Formula	Space group	Method	Largest spin moment on one atom [μB]
Ag2VAsO6	No. 2	DFT-r2SCAN	0.000